formula	space group	case	method	largest long-lived d-shell local moment in the paramagnetic state [μ_B]	highest instantaneous on-site magnetic moment of the d electrons [μ_B]
YFeB	P4/nmm	neutral B vacancy, 24-atom cell	PBEsol+DMFT	0.841	1.912